First-principles data

- gaseous Ir(PF3)2, name: bis(trifluorophosphine)iridium: ωB97M-V//ωB97X-D3(BJ) Ir 5d share of the extra electron's orbital in the relaxed anion 76 %, Ir 6s share of the extra electron's orbital in the relaxed anion 13 %, P 3p share of the extra electron's orbital in the relaxed anion 4 %, root-mean-square radius of the extra electron's orbital in the relaxed anion 1.4 Å
- gaseous Ir(NMe2)2, name: bis(dimethylamido)iridium: ωB97M-V//ωB97X-D3(BJ) Ir 5d share of the extra electron's orbital in the relaxed anion 83 %, Ir 6s share of the extra electron's orbital in the relaxed anion 13 %, root-mean-square radius of the extra electron's orbital in the relaxed anion 1.4 Å
- gaseous IrFCl3, name: trichlorofluoroiridium: ωB97M-V//ωB97X-D3(BJ) Ir 5d share of the extra electron's orbital in the relaxed anion 65 %, Cl 3p share of the extra electron's orbital in the relaxed anion 28 %, F 2p share of the extra electron's orbital in the relaxed anion 6 %, root-mean-square radius of the extra electron's orbital in the relaxed anion 1.7 Å
- gaseous IrCl(PF3)2, name: chlorobis(trifluorophosphine)iridium: ωB97M-V//ωB97X-D3(BJ) Ir 5d share of the extra electron's orbital in the relaxed anion 42 %, P 3s share of the extra electron's orbital in the relaxed anion 18 %, P 3p share of the extra electron's orbital in the relaxed anion 15 %, Cl 3p share of the extra electron's orbital in the relaxed anion 9 %, F 2p share of the extra electron's orbital in the relaxed anion 7 %, share of the extra electron's orbital in the relaxed anion that lies outside the free atoms' occupied shells 8 %
- gaseous IrMe3, name: trimethyliridium: ωB97M-V//ωB97X-D3(BJ) Ir 5d share of the extra electron's orbital in the relaxed anion 65 %, C 2p share of the extra electron's orbital in the relaxed anion 24 %, H 1s share of the extra electron's orbital in the relaxed anion 4 %, root-mean-square radius of the extra electron's orbital in the relaxed anion 1.6 Å
- gaseous IrO(OH), name: hydroxooxoiridium: ωB97M-V//ωB97X-D3(BJ) Ir 5d share of the extra electron's orbital in the relaxed anion 60 %, O 2p share of the extra electron's orbital in the relaxed anion 32 %, Ir 6s share of the extra electron's orbital in the relaxed anion 4 %, root-mean-square radius of the extra electron's orbital in the relaxed anion 1.4 Å
- gaseous IrFCl2, name: dichlorofluoroiridium: ωB97M-V//ωB97X-D3(BJ) Ir 5d share of the extra electron's orbital in the relaxed anion 72 %, Cl 3p share of the extra electron's orbital in the relaxed anion 18 %, F 2p share of the extra electron's orbital in the relaxed anion 7 %, root-mean-square radius of the extra electron's orbital in the relaxed anion 1.6 Å
- gaseous IrOCl2, name: dichlorooxoiridium: ωB97M-V//ωB97X-D3(BJ) Ir 5d share of the extra electron's orbital in the relaxed anion 51 %, O 2p share of the extra electron's orbital in the relaxed anion 26 %, Cl 3p share of the extra electron's orbital in the relaxed anion 21 %, root-mean-square radius of the extra electron's orbital in the relaxed anion 1.7 Å